Computed values

[TASK] near-interface V_O–F complex for a-Al2O3 on SnO(001), located in SnO, interface 1 at a distance of 2.7 Å (remark: one site in one model; shallow levels aren't counted): stable charge state across the SnO band gap = 1 e